Relaxed structures from a DFT study of Fe on Al's site in InAlP2 (P-4m2)

They can include metastable forms and reference structures, such as a clean host or a free molecule. Learned potentials proposed many of the starting structures, and made any amorphous part.

A periodic cell (Al11FeIn12P24, net moment 5 μB), relaxed in HSE06:
48
Lattice="-4.0164 -8.0328 -5.6938 4.0164 -8.0328 5.6938 -8.0328 4.0164 5.6938" pbc="T T T"
In -4.019 -8.026 -5.688
Al -6.039 -6.024 -2.849
P -2.012 -8.034 -1.572
P -2.011 -4.017 -1.571
P -2.009 -12.057 -1.546
P -6.024 -8.032 -1.549
P -6.023 -4.016 -1.549
In 0 -12.052 0.004
In -4.017 -12.045 0.001
In -8.032 -8.031 0
In -4.01 -8.036 -0.005
In -0.009 -8.037 -0.008
In -8.028 -4.006 0.007
In -4.011 -4.012 -0.003
In -0.01 -4.012 -0.006
P -0.003 -10.042 1.548
P -8.03 -6.021 1.546
P -4.02 -6.024 1.539
P -0.003 -6.026 1.537
P -4.009 -2.008 1.548
P 0.001 -2.006 1.546
P -0.001 -14.054 1.569
P -4.017 -10.038 1.551
P -8.035 -2.004 1.572
Al 2.007 -10.03 2.848
Al -10.039 -6.036 2.844
Al -6.023 -6.025 2.849
Al -2.011 -6.024 2.84
Fe -10.043 -2.009 2.841
Al -2.003 -2.008 2.849
Al -6.025 -10.04 2.854
Al -2.008 -10.04 2.85
Al -6.014 -2.007 2.85
P -2.008 -8.03 4.143
P 2.006 -8.022 4.147
P -6.026 -4.017 4.147
P -2.007 -4.018 4.142
P -6.029 0.003 4.148
P -6.025 -12.047 4.155
P -6.024 -8.032 4.15
In -4.013 -8.036 5.7
In -0.001 -8.033 5.695
In -4.013 -4.018 5.693
P -4.018 -6.025 7.242
P -0.012 -6.022 7.237
P -4.014 -2.008 7.239
Al -2.012 -6.021 8.548
Al -6.027 -2.007 8.531

A periodic cell (Al11FeIn12P24, charge -1, net moment 4 μB), relaxed in HSE06 with forces of up to 0.14 eV/Å left:
48
Lattice="-4.0164 -8.0328 -5.6938 4.0164 -8.0328 5.6938 -8.0328 4.0164 5.6938" pbc="T T T"
Al -6.04 -6.028 -2.875
Al -2.001 -10.047 -2.821
Fe -2.01 -6.026 -2.849
P -2.012 -12.068 -1.551
P -2.013 -8.055 -1.561
P -6.022 -4.027 -1.556
P -2.008 -3.993 -1.568
P -6.023 -8.029 -1.545
In -0.021 -16.038 0.022
In -0.012 -12.073 0.018
In -4.014 -12.05 0.003
In -0.028 -8.052 -0.019
In -8.03 -8.023 0.002
In -3.989 -8.049 -0.011
In -8.013 -3.984 0.019
In -3.99 -4.004 -0.021
In -0.033 -3.991 -0.017
P 0.001 -10.046 1.55
P -8.029 -6.017 1.55
P -4.019 -6.023 1.533
P -0.003 -6.022 1.519
P -3.992 -2.007 1.549
P -0.026 -14.056 1.562
P -4.026 -10.045 1.559
P -8.008 -2 1.565
P 0.018 -2.002 1.551
Al -2.005 -10.048 2.848
Al -2.006 -6.02 2.827
Al 1.996 -6.025 2.832
Al -6.011 -2.003 2.826
Al -1.987 -1.999 2.845
Al -6.029 -10.045 2.868
Al 2.002 -10.032 2.87
Al -6.019 -6.027 2.85
P -2.004 -8.025 4.13
P 2.002 -8.014 4.14
P -6.026 -4.013 4.143
P -2.007 -4.015 4.14
P -6.03 -12.05 4.171
P -6.023 -8.033 4.16
P -6.027 -0.001 4.153
In -3.996 -8.057 5.709
In 0 -8.034 5.692
In -4.018 -4.021 5.692
P -4.026 -6.024 7.24
P -0.037 -6.026 7.24
P -4.015 -2.007 7.24
Al -2.029 -6.021 8.557

A periodic cell (Al11FeIn12P24, charge -2, net moment 3 μB), relaxed in HSE06:
48
Lattice="-4.0164 -8.0328 -5.6938 4.0164 -8.0328 5.6938 -8.0328 4.0164 5.6938" pbc="T T T"
Al -6.009 -6.022 -2.889
Al -2.007 -10.018 -2.805
P -2.013 -12.056 -1.559
P -2.007 -8.011 -1.588
P -6.028 -4.028 -1.557
P -2.007 -4.035 -1.59
P -6.023 -8.023 -1.544
In -0.02 -16.013 0.039
In -0.022 -12.101 0.037
In -0.051 -8.055 -0.031
In -8.031 -8.022 0
In -3.962 -8.046 -0.031
In -8.004 -3.97 0.034
In -3.968 -3.994 -0.041
In -0.051 -3.98 -0.032
P 0.006 -10.044 1.542
P -4.012 -6.02 1.527
P -0.005 -6.016 1.517
P 0.017 -14.057 1.589
P -4.026 -10.044 1.555
P -8.03 -6.026 1.555
P -8.046 -2.009 1.586
P -4.002 -2.003 1.551
P 0.01 -1.998 1.557
Al -1.998 -10.055 2.841
Al -6.013 -6.032 2.845
Al -2.003 -6.029 2.826
Al 1.986 -6.024 2.837
Fe -10.034 -2.009 2.85
Al -6.036 -2.007 2.809
Al -1.994 -1.993 2.848
Al 1.997 -10.061 2.887
Al -6.027 -10.043 2.869
P -2.012 -8.033 4.133
P 2.006 -8.023 4.134
P -6.025 -4.018 4.141
P -2.009 -4.018 4.139
P -6.024 -0.002 4.148
P -6.028 -12.047 4.171
P -6.027 -8.033 4.166
In -4.001 -8.082 5.731
In 0 -8.033 5.688
In -4.025 -4.022 5.693
In 0.003 -4.019 5.695
P -4.028 -6.021 7.244
P -0.028 -6.025 7.245
P -4.019 -2.008 7.245
Al -2.028 -6.018 8.558

A periodic cell (Al11FeIn12P24, charge +3, net moment 2 μB), relaxed in HSE06:
48
Lattice="-4.0164 -8.0328 -5.6938 4.0164 -8.0328 5.6938 -8.0328 4.0164 5.6938" pbc="T T T"
Al -6.08 -6.012 -2.794
P -2.042 -8.015 -1.663
P -2.022 -4.028 -1.658
P -6.039 -8.047 -1.573
P -2.026 -12.068 -1.532
P -6.029 -3.991 -1.538
In -8.023 -8.042 0.027
In -4.052 -8.027 0.003
In -8.04 -4.025 0.042
In -4.042 -4.039 0.018
P -4.008 -10.033 1.535
P -0.023 -10.032 1.548
P -4.015 -6.037 1.536
P -0.017 -6.032 1.545
P -4.005 -2.013 1.52
P -0.016 -2.017 1.538
P 0.01 -14.048 1.647
P -8.013 -6.032 1.562
P -8.052 -1.995 1.655
Al -6.012 -10.032 2.842
Al -10.037 -6.088 2.795
Fe -10.045 -2.006 2.824
Al -2.022 -2.029 2.848
Al -2.029 -10.019 2.857
Al -6.012 -6.036 2.86
Al -2.029 -6.033 2.86
Al -5.964 -2.015 2.885
P -6.016 -4.026 4.145
P -2.013 -4.024 4.131
P -6.009 0.003 4.14
P -5.994 -12.032 4.161
P -6.013 -8.044 4.164
P -2.012 -8.038 4.164
P 1.999 -8.016 4.161
In -8.023 -8.006 5.665
In -4.022 -7.993 5.707
In -0.008 -8.023 5.704
In -8.026 -3.999 5.657
In -3.995 -4.012 5.704
In -0.023 -4.009 5.702
In -8.024 -0.024 5.66
P 0.005 -6.015 7.233
P -3.991 -6.012 7.263
P -4.01 -2.012 7.253
Al -6.013 -5.964 8.486
Al -6.02 -2.009 8.517
Al -1.979 -6.013 8.555
In -3.993 -4.039 11.352

A periodic cell (Al11FeIn12P24, charge +1), relaxed in HSE06:
48
Lattice="-4.0164 -8.0328 -5.6938 4.0164 -8.0328 5.6938 -8.0328 4.0164 5.6938" pbc="T T T"
Fe -2.013 -6.012 -2.855
Al -5.996 -6.004 -2.812
P -2.027 -7.88 -1.683
P -2.018 -4.139 -1.682
P -6.032 -8.034 -1.568
P -1.995 -12.022 -1.542
P -6.035 -3.981 -1.538
In -4.015 -12.033 -0.011
In -4.022 -7.999 -0.031
In -8.056 -3.998 0.018
In -4.013 -4.036 -0.021
P -4.001 -10.01 1.514
P -0.014 -10.012 1.527
P -8.032 -6.015 1.538
P -4.016 -6.021 1.539
P -0.007 -6.016 1.544
P -4.048 -2.017 1.517
P -0.034 -2.011 1.519
P 0.143 -14.034 1.648
P -8.188 -1.994 1.653
Al -6.011 -10.02 2.825
Al -2.014 -10.016 2.842
Al -10.053 -6.006 2.794
Al -6.026 -6.017 2.841
Al -2.038 -2.011 2.834
Al -2.019 -6.025 2.854
Al -6.05 -2.007 2.861
P -6.01 -12.029 4.13
P -6.02 -8.025 4.137
P -6.032 -4.014 4.138
P -2.01 -4.011 4.135
P -6.025 0.011 4.127
P -2.021 -8.033 4.167
P 2.025 -8.033 4.155
In -7.997 -12.034 5.694
In -8.006 -8.014 5.696
In -4.042 -8.018 5.711
In 0.005 -8.02 5.692
In -8.05 -3.977 5.656
In -4.013 -4.001 5.685
In -8.043 -0.017 5.656
In -4.019 0.003 5.689
P -3.989 -6.008 7.239
P 0.05 -6.006 7.231
P -4.016 -1.999 7.237
Al -6.013 -6.017 8.491
Al -1.97 -6.01 8.532
Al -6.021 -1.997 8.531

A periodic cell (Al11FeIn12P24, charge +1, net moment 2 μB), relaxed in HSE06:
48
Lattice="-4.0164 -8.0328 -5.6938 4.0164 -8.0328 5.6938 -8.0328 4.0164 5.6938" pbc="T T T"
Al -6.11 -6.022 -2.823
P -6.036 -8.043 -1.558
P -2.028 -8.038 -1.614
P -2.023 -4.009 -1.619
P -2.012 -12.068 -1.532
P -6.05 -4.007 -1.539
In 0 -16.057 0.005
In 0.005 -12.051 0.005
In -8.023 -8.037 0.014
In -4.026 -8.034 -0.026
In -4.025 -4.035 -0.023
In -8.035 -3.998 0.051
P -4.016 -10.032 1.545
P -0.022 -10.028 1.537
P -4.021 -6.035 1.526
P -0.003 -6.034 1.528
P -3.97 -2.021 1.522
P 0.005 -2.02 1.531
P -0.057 -14.05 1.644
P -8.012 -6.029 1.561
P -7.986 -1.99 1.654
Al -10.03 -6.067 2.812
Al -2.018 -6.03 2.833
Fe -10.048 -2.008 2.77
Al -1.992 -2.022 2.845
Al -6.017 -10.032 2.864
Al -2.024 -10.032 2.857
Al -6.008 -6.029 2.862
Al -5.943 -2.007 2.859
P -2.015 -8.029 4.149
P -2.003 -4.028 4.132
P -6.014 -12.031 4.181
P -6.013 -8.036 4.177
P 2 -8.019 4.157
P -5.999 -4.017 4.15
P -6.008 -0.001 4.157
In -8.038 -4.005 5.636
In -8.045 -0.017 5.647
In -4.008 -8.027 5.726
In -0.012 -8.03 5.699
In -3.993 -4.009 5.7
In -0.013 -4.009 5.699
P -0.045 -6.016 7.234
P -4.009 -6.01 7.253
P -4.006 -2.006 7.256
Al -6.029 -5.984 8.498
Al -6.023 -2.011 8.518
Al -2.017 -6.015 8.573

A periodic cell (Al11FeIn12P24, charge +1, net moment 4 μB), relaxed in HSE06:
48
Lattice="-4.0164 -8.0328 -5.6938 4.0164 -8.0328 5.6938 -8.0328 4.0164 5.6938" pbc="T T T"
Al -6.047 -6.022 -2.841
P -2.017 -12.048 -1.552
P -6.022 -8.034 -1.556
P -2.017 -8.028 -1.559
P -6.025 -4.015 -1.551
P -2.018 -4.028 -1.553
In -8.027 -8.034 0
In -4.029 -8.033 0.001
In -8.029 -4.006 0.006
In -4.028 -4.017 0.006
P -4.019 -10.038 1.55
P -8.023 -6.02 1.547
P -4.018 -6.029 1.542
P -4.014 -2.01 1.548
P -0.013 -1.995 1.55
P 0.01 -14.057 1.586
P -0.013 -10.055 1.559
P 0 -6.028 1.551
P -8.04 -2.01 1.589
Al -10.034 -6.028 2.813
Al -6.019 -6.021 2.847
Al -2.018 -6.03 2.846
Fe -10.039 -2.004 2.84
Al -6.021 -10.039 2.855
Al -2.028 -10.035 2.861
Al -6.01 -2.003 2.857
Al -2.019 -2.017 2.857
P -6.012 -8.03 4.148
P -2.014 -8.03 4.147
P 1.993 -8.028 4.147
P -6.015 -4.019 4.147
P -2.009 -4.027 4.141
P -6.022 0.006 4.15
P -6.015 -12.042 4.151
In -8.026 -8.031 5.656
In -4.014 -8.031 5.703
In -0.013 -8.034 5.702
In -8.026 -4.012 5.663
In -4.007 -4.013 5.698
In -0.009 -4.01 5.696
In -8.032 -0.001 5.674
P -0.006 -6.017 7.234
P -4.007 -2.003 7.248
P -4.007 -6.024 7.254
Al -6.017 -6.021 8.526
Al -6.014 -2.012 8.524
Al -2 -6.021 8.551
In -4.017 -4.015 11.356

A periodic cell (Al11FeIn12P24, charge +2, net moment 1 μB), relaxed in HSE06:
48
Lattice="-4.0164 -8.0328 -5.6938 4.0164 -8.0328 5.6938 -8.0328 4.0164 5.6938" pbc="T T T"
Al -6.072 -6.001 -2.803
P -2.051 -8.018 -1.672
P -2.024 -4.004 -1.672
P -6.04 -8.036 -1.581
P -2.013 -12.052 -1.546
P -6.046 -3.981 -1.54
In -8.019 -8.034 0.013
In -4.044 -8.022 -0.015
In -8.05 -3.998 0.042
In -4.033 -4.02 -0.008
P -4.008 -10.029 1.529
P -0.025 -10.01 1.524
P -8.016 -6.026 1.549
P -3.999 -6.021 1.519
P -0.017 -6.019 1.522
P -4.004 -2.002 1.519
P -0.012 -2.015 1.514
P -0.005 -14.038 1.636
P -8.039 -1.982 1.647
Al -6.018 -10.019 2.834
Al -2.023 -10.012 2.85
Al -10.04 -6.068 2.786
Al -6.006 -6.03 2.84
Fe -10.047 -1.998 2.822
Al -2.009 -2.014 2.832
Al -2.016 -6.02 2.852
Al -5.973 -2.01 2.874
P 2.007 -8.008 4.148
P -6.011 -4.024 4.131
P -2.005 -4.008 4.123
P -6 0.01 4.128
P -6.004 -12.016 4.154
P -6.01 -8.031 4.158
P -2.013 -8.026 4.157
In -8.04 -3.984 5.634
In -8.031 -0.014 5.64
In -8.013 -12.042 5.677
In -8.018 -8.007 5.677
In -4.021 -8.002 5.714
In -0.003 -8.012 5.696
In -3.995 -3.998 5.684
In -0.011 -4.005 5.689
P -3.999 -5.991 7.247
P -0.001 -6.005 7.238
P -4.018 -2.004 7.245
Al -6.023 -5.957 8.477
Al -6.029 -1.999 8.514
Al -1.994 -6 8.551

A periodic cell (Al11FeIn12P24, net moment 5 μB), relaxed in DD-RSH-CAM:
48
Lattice="-4.0164 -8.0328 -5.6938 4.0164 -8.0328 5.6938 -8.0328 4.0164 5.6938" pbc="T T T"
Fe -2.011 -6.025 -2.852
Al -6.049 -6.026 -2.849
P -2.013 -12.062 -1.552
P -2.012 -8.059 -1.557
P -6.025 -8.032 -1.554
P -6.022 -4.018 -1.557
P -2.011 -3.992 -1.556
In -4.018 -12.045 0.001
In -0.004 -12.044 -0.003
In -8.031 -8.032 0.001
In -4.017 -8.041 0.003
In -0.001 -8.041 -0.002
In -8.025 -4.014 0.001
In -4.017 -4.009 0.003
In -0.002 -4.01 0.001
P -4.021 -6.025 1.546
P -0.004 -6.026 1.543
P -0.028 -14.054 1.552
P -4.018 -10.042 1.56
P -0.001 -10.042 1.556
P -8.031 -6.024 1.551
P -8.008 -2.004 1.555
P -4.004 -2.004 1.554
P 0.003 -2.006 1.553
Al 2.008 -10.021 2.85
Al -10.038 -6.045 2.846
Al -6.024 -6.024 2.85
Al -2.011 -6.023 2.839
Al -6.026 -10.04 2.855
Al -2.007 -10.041 2.85
Al -6.004 -2.007 2.851
Al -2 -2.007 2.851
P -6.026 -12.048 4.148
P -6.023 -8.031 4.143
P -2.005 -8.029 4.134
P 2.003 -8.017 4.141
P -6.023 -4.016 4.141
P -2.007 -4.018 4.136
P -6.026 0.003 4.143
In -4.007 -8.027 5.692
In -0.001 -8.031 5.694
In 4.01 -8.033 5.693
In -4.011 -4.017 5.693
P -4.02 -6.022 7.247
P -0.019 -6.022 7.24
P -4.014 -2.008 7.245
Al -2.015 -6.022 8.548
Al -6.027 -2.007 8.529

A periodic cell (Al11FeIn12P24, charge -1, net moment 4 μB), relaxed in DD-RSH-CAM:
48
Lattice="-4.0164 -8.0328 -5.6938 4.0164 -8.0328 5.6938 -8.0328 4.0164 5.6938" pbc="T T T"
Al -6.049 -6.025 -2.87
Al -2.003 -10.052 -2.826
P -2.015 -12.06 -1.568
P -6.022 -8.03 -1.555
P -6.028 -4.024 -1.562
P -2.008 -8.103 -1.535
P -2.004 -3.947 -1.538
In -0.022 -16.043 0.01
In -0.018 -12.075 0.009
In -8.028 -8.025 0.001
In -3.996 -8.047 -0.004
In -0.016 -8.049 -0.011
In -8.014 -3.998 0.015
In -3.999 -3.999 -0.013
In -0.019 -3.991 -0.006
P -0.074 -14.061 1.541
P -0.003 -10.048 1.547
P -4.008 -6.021 1.543
P 0.003 -6.02 1.53
P -7.954 -2.004 1.539
P -4.035 -10.048 1.566
P -8.025 -6.026 1.562
P -3.991 -1.998 1.558
P 0.018 -1.995 1.559
Al -2.009 -10.051 2.84
Al -6.011 -6.029 2.849
Al -1.997 -6.022 2.83
Al 1.996 -6.023 2.842
Fe -10.038 -2.009 2.847
Al -5.996 -2.001 2.831
Al -1.986 -2.001 2.843
Al -6.036 -10.047 2.866
Al 1.99 -10.03 2.865
P -2.01 -8.029 4.119
P 2 -8.02 4.122
P -6.018 -4.014 4.136
P -2.005 -4.015 4.131
P -6.025 0.004 4.144
P -6.03 -12.049 4.161
P -6.025 -8.034 4.151
In -4 -8.047 5.706
In -0.003 -8.028 5.688
In -4.014 -4.019 5.693
In 0.002 -4.021 5.696
P -4.022 -2.006 7.248
P -4.035 -6.02 7.252
P -0.041 -6.025 7.256
Al -2.035 -6.018 8.554

A periodic cell (Al11FeIn12P24, charge -2, net moment 3 μB), relaxed in DD-RSH-CAM:
48
Lattice="-4.0164 -8.0328 -5.6938 4.0164 -8.0328 5.6938 -8.0328 4.0164 5.6938" pbc="T T T"
Al -6.028 -6.033 -2.901
Al -1.997 -10.031 -2.797
P -2.016 -12.065 -1.571
P -2.001 -8.053 -1.568
P -6.014 -4.042 -1.573
P -2.009 -3.993 -1.574
P -6.02 -8.028 -1.55
In -0.037 -16.017 0.032
In -0.028 -12.092 0.026
In -4.013 -12.048 0.003
In -3.964 -8.053 -0.024
In -0.046 -8.069 -0.021
In -8.032 -8.015 0
In -7.992 -3.969 0.021
In -3.969 -3.988 -0.031
In -0.058 -3.971 -0.02
P -4.02 -6.021 1.534
P 0.004 -6.02 1.512
P -0.027 -14.053 1.567
P 0.005 -10.054 1.561
P -4.038 -10.043 1.575
P -8.028 -6.013 1.56
P -7.998 -2.009 1.57
P -3.988 -2.001 1.569
P 0.034 -1.99 1.563
Al -2.003 -10.057 2.846
Al -1.998 -6.015 2.809
Al 1.989 -6.025 2.832
Fe -10.033 -2.009 2.848
Al -6.018 -1.996 2.81
Al -1.974 -1.993 2.84
Al -6.035 -10.054 2.884
Al 1.994 -10.048 2.893
Al -6.016 -6.029 2.853
P -2.006 -8.018 4.107
P 1.996 -8.016 4.122
P -6.028 -4.007 4.135
P -2.009 -4.013 4.132
P -6.034 -12.059 4.18
P -6.023 -8.035 4.16
P -6.038 0.002 4.153
In -3.987 -8.082 5.718
In -0.005 -8.036 5.688
In -4.025 -4.03 5.694
P -0.047 -6.026 7.25
P -4.016 -2.007 7.246
P -4.037 -6.033 7.251
Al -2.04 -6.02 8.558

A periodic cell (Al11FeIn12P24, charge +3, net moment 2 μB), relaxed in DD-RSH-CAM with forces of up to 0.12 eV/Å left:
48
Lattice="-4.0164 -8.0328 -5.6938 4.0164 -8.0328 5.6938 -8.0328 4.0164 5.6938" pbc="T T T"
Al -6.04 -6.021 -2.827
P -2.025 -12.054 -1.558
P -6.037 -8.035 -1.555
P -2.036 -8.05 -1.572
P -6.018 -4.009 -1.562
P -2.024 -3.978 -1.563
In -4.03 -8.035 0.019
In -8.017 -4.017 -0.021
In -4.034 -4.016 0.012
P -0.013 -14.065 1.579
P -4.03 -10.048 1.56
P -0.021 -10.041 1.553
P -8.023 -6.022 1.567
P -4.018 -6.024 1.558
P -0.017 -6.016 1.563
P -7.986 -2.003 1.582
P -3.991 -2.003 1.556
P -0.006 -2.003 1.577
Al -2.025 -10.035 2.845
Al 1.994 -10.011 2.836
Al -10.035 -6.044 2.833
Al -6.016 -6.041 2.843
Al -2.027 -6.022 2.846
Al 1.993 -6.024 2.844
Fe -10.024 -1.993 2.846
Al -6.024 -10.055 2.851
Al -5.967 -2 2.859
Al -2.011 -2.01 2.86
P -6.011 -12.051 4.145
P -6.029 -8.046 4.14
P -1.997 -8.037 4.139
P 1.998 -8.024 4.138
P -6.032 -4.026 4.121
P -2.017 -4.023 4.141
P -6.018 0.003 4.136
In -8.041 -8.029 5.665
In -4.011 -8.006 5.65
In -0.001 -8.027 5.693
In -8.025 -4.001 5.677
In -4.019 -4.017 5.681
In -0.007 -4.016 5.699
In -8.027 0.008 5.668
In -4.012 -0.009 5.7
P -4.01 -6.034 7.279
P 0.003 -6.025 7.251
P -4.028 -2.017 7.27
Al -1.979 -6.02 8.556
In -4.016 -4.028 11.342

A periodic cell (Al11FeIn12P24, charge +1), relaxed in DD-RSH-CAM with forces of up to 0.21 eV/Å left:
48
Lattice="-4.0164 -8.0328 -5.6938 4.0164 -8.0328 5.6938 -8.0328 4.0164 5.6938" pbc="T T T"
Al -6 -6.005 -2.812
Fe -2.014 -6.014 -2.848
P -2.026 -7.898 -1.676
P -2.019 -4.124 -1.678
P -6.033 -8.034 -1.573
P -1.996 -12.023 -1.549
P -6.035 -3.982 -1.545
In -4.016 -12.034 -0.01
In -4.026 -7.999 -0.028
In -8.055 -3.998 0.015
In -4.016 -4.035 -0.019
P -4 -10.011 1.52
P -0.013 -10.012 1.533
P -8.032 -6.015 1.542
P -4.017 -6.02 1.546
P -4.045 -2.016 1.522
P -0.035 -2.012 1.523
P 0.13 -14.034 1.647
P -0.008 -6.015 1.55
P -8.177 -1.995 1.651
Al -6.011 -10.02 2.824
Al -2.014 -10.017 2.843
Al -10.053 -6.011 2.791
Al -6.026 -6.016 2.841
Al -2.038 -2.011 2.835
Al -2.019 -6.025 2.855
Al -6.048 -2.007 2.859
P -6.011 -12.028 4.124
P -6.02 -8.024 4.13
P 2.023 -8.03 4.149
P -6.029 -4.012 4.132
P -2.009 -4.011 4.13
P -6.023 0.011 4.121
P -2.02 -8.033 4.16
In -7.999 -12.033 5.693
In -8.007 -8.013 5.693
In -4.04 -8.016 5.708
In 0.005 -8.02 5.692
In -8.044 -3.977 5.659
In -4.011 -4.001 5.686
In -8.039 -0.017 5.657
In -4.019 0.002 5.688
P -3.988 -6.008 7.245
P 0.047 -6.007 7.236
P -4.016 -1.999 7.243
Al -6.012 -6.012 8.491
Al -1.971 -6.01 8.533
Al -6.022 -1.996 8.529

A periodic cell (Al11FeIn12P24, charge +1, net moment 2 μB), relaxed in DD-RSH-CAM:
48
Lattice="-4.0164 -8.0328 -5.6938 4.0164 -8.0328 5.6938 -8.0328 4.0164 5.6938" pbc="T T T"
Al -6.104 -6.027 -2.835
P -2.022 -8.116 -1.554
P -6.039 -8.043 -1.559
P -6.045 -4.014 -1.556
P -2.022 -3.927 -1.556
P -2.024 -12.072 -1.549
In -8.025 -8.031 0.015
In -4.034 -8.036 -0.012
In -8.028 -4.009 0.038
In -4.038 -4.026 -0.008
P -4.03 -10.045 1.55
P -0.019 -10.04 1.55
P -4.01 -6.032 1.541
P -0.007 -6.028 1.542
P -3.974 -2.004 1.532
P -0.095 -14.054 1.595
P -8.005 -6.03 1.572
P -7.935 -1.994 1.592
P 0.008 -2.01 1.559
Al -2.03 -10.042 2.846
Al -10.021 -6.074 2.819
Al -2.014 -6.028 2.846
Fe -10.04 -2.007 2.804
Al -1.998 -2.015 2.847
Al -6.023 -10.036 2.863
Al -6.001 -6.033 2.86
Al -5.947 -2 2.853
P -2.016 -8.041 4.13
P 1.996 -8.013 4.136
P -5.997 -4.017 4.133
P -2.004 -4.019 4.124
P -6.006 0.005 4.147
P -6.019 -12.033 4.168
P -6.013 -8.039 4.166
In -8.017 -4.011 5.648
In -8.036 -8.035 5.679
In -4.004 -8.019 5.718
In -0.015 -8.024 5.687
In -3.997 -4.01 5.697
In -0.017 -4.024 5.7
In -8.03 0.001 5.658
P -0.05 -6.026 7.247
P -4.014 -6.005 7.259
P -4.008 -2.007 7.258
Al -6.028 -5.977 8.504
Al -6.022 -2.008 8.512
Al -2.025 -6.013 8.569
In -4.022 -4.013 11.377

A periodic cell (Al11FeIn12P24, charge +1, net moment 4 μB), relaxed in DD-RSH-CAM:
48
Lattice="-4.0164 -8.0328 -5.6938 4.0164 -8.0328 5.6938 -8.0328 4.0164 5.6938" pbc="T T T"
Al -6.06 -6.023 -2.837
P -2.022 -12.053 -1.559
P -2.017 -8.058 -1.552
P -6.027 -8.033 -1.556
P -6.029 -4.014 -1.554
P -2.019 -3.996 -1.548
In -8.028 -8.033 0.006
In -4.03 -8.035 0.004
In -8.03 -4.013 0.008
In -4.032 -4.016 0.007
P -4.024 -10.042 1.55
P -4.011 -6.027 1.549
P -4.011 -2.005 1.546
P -0.021 -14.054 1.581
P -0.011 -10.052 1.569
P -8.019 -6.022 1.558
P -0.002 -6.027 1.562
P -8.007 -2.006 1.572
P -0.012 -1.997 1.565
Al -10.029 -6.036 2.823
Al -6.013 -6.024 2.847
Fe -10.03 -2.006 2.845
Al -6.023 -10.038 2.852
Al -2.033 -10.04 2.856
Al -2.018 -6.029 2.855
Al -6.001 -2.005 2.853
Al -2.024 -2.011 2.857
P -6.016 -12.041 4.143
P -6.011 -8.03 4.142
P -2.014 -8.036 4.138
P 1.993 -8.025 4.14
P -6.011 -4.019 4.139
P -2.007 -4.019 4.136
P -6.014 0.003 4.142
In -8.032 -8.03 5.649
In -4.011 -8.026 5.703
In -0.014 -8.029 5.698
In -8.023 -4.017 5.66
In -4.008 -4.014 5.698
In -0.01 -4.017 5.696
In -8.025 0.002 5.667
P -0.014 -6.021 7.243
P -4.009 -6.019 7.258
P -4.008 -2.007 7.253
Al -6.015 -6.012 8.528
Al -6.012 -2.01 8.526
Al -2.006 -6.021 8.551
In -4.019 -4.017 11.35

A periodic cell (Al11FeIn12P24, charge +2, net moment 1 μB), relaxed in DD-RSH-CAM:
48
Lattice="-4.0164 -8.0328 -5.6938 4.0164 -8.0328 5.6938 -8.0328 4.0164 5.6938" pbc="T T T"
Al -6.099 -6.01 -2.833
P -2.031 -12.067 -1.563
P -2.034 -8.097 -1.604
P -6.037 -8.027 -1.569
P -6.024 -3.995 -1.566
P -2.024 -3.922 -1.605
In -4.033 -12.028 -0.001
In -8.028 -8.029 0.015
In -4.028 -8.032 -0.01
In -8.025 -4.005 0.036
In -4.028 -4.018 0
P -4.027 -10.029 1.549
P -0.027 -10.031 1.543
P -4.018 -6.028 1.525
P -0.006 -6.017 1.532
P -3.98 -1.998 1.523
P -0.088 -14.041 1.576
P -8.008 -6.023 1.555
P -7.934 -1.98 1.575
P -0.009 -1.994 1.55
Al -2.033 -10.016 2.845
Al -10.028 -6.074 2.804
Al -6.009 -6.022 2.849
Al -2.02 -6.015 2.823
Fe -10.035 -1.996 2.81
Al -6.016 -10.028 2.866
Al -5.946 -1.998 2.868
Al -2.005 -2.006 2.855
P -2.011 -8.014 4.125
P 1.991 -7.993 4.129
P -6.01 -4.014 4.129
P -2.012 -4.018 4.116
P -6.016 0.012 4.139
P -6.006 -12.039 4.156
P -6.012 -8.023 4.154
In -8.032 -4.002 5.639
In -8.043 0.013 5.65
In -8.035 -8.016 5.659
In -4.006 -8 5.706
In -0.013 -8.014 5.688
In -4 -3.997 5.695
P -4.004 -5.998 7.249
P -0.036 -6.006 7.222
P -3.992 -1.999 7.254
Al -6.024 -5.951 8.489
Al -6.014 -1.997 8.491
Al -2.008 -6.012 8.555
In -4.016 -4.008 11.356

A periodic cell (Al11FeIn12P24, charge +2, net moment 3 μB), relaxed in DD-RSH-CAM:
48
Lattice="-4.0164 -8.0328 -5.6938 4.0164 -8.0328 5.6938 -8.0328 4.0164 5.6938" pbc="T T T"
Al -6.052 -6.006 -2.841
P -2.028 -12.043 -1.573
P -6.029 -8.021 -1.575
P -2.03 -8.038 -1.578
P -6.022 -4 -1.57
P -2.022 -3.987 -1.575
In -4.026 -12.031 0.002
In -8.028 -8.025 0.009
In -4.03 -8.026 0.009
In -8.025 -4.005 0.003
In -4.03 -4.003 0.006
P -4.031 -10.03 1.548
P -8.018 -6.012 1.548
P -4.016 -6.015 1.537
P -4.008 -1.996 1.539
P -0.016 -14.042 1.561
P -0.017 -10.04 1.559
P -0.003 -6.014 1.551
P -8.008 -1.997 1.559
P -0.009 -1.984 1.553
Al -2.037 -10.022 2.848
Al -10.028 -6.027 2.816
Al -6.014 -6.019 2.839
Al -2.022 -6.016 2.837
Fe -10.027 -1.992 2.831
Al -5.997 -1.997 2.849
Al -2.017 -2 2.85
Al -6.026 -10.035 2.85
P -6.01 -12.041 4.135
P -6.007 -8.023 4.131
P -2.008 -8.016 4.124
P 1.991 -8.011 4.125
P -6.017 -4.011 4.123
P -2.013 -4.01 4.12
P -6.019 0.012 4.125
In -8.031 -8.014 5.639
In -4.004 -8.018 5.697
In -0.012 -8.021 5.695
In -8.027 -4.003 5.655
In -4.007 -4.003 5.7
In -8.031 0.014 5.663
P -4.008 -6.013 7.245
P -0.007 -6.009 7.228
P -4.008 -1.997 7.246
Al -6.016 -5.996 8.516
Al -2 -6.012 8.54
Al -6.015 -1.999 8.514
In -4.02 -4.009 11.339
